Calculated properties

formula, space group, case, functional, minimum Na–Na separation [angstrom]
NaCd7O8, P4/mmm, far pair, r2SCAN, 4.685
Mg7NaC12, P1, middle pair, r2SCAN, 3.694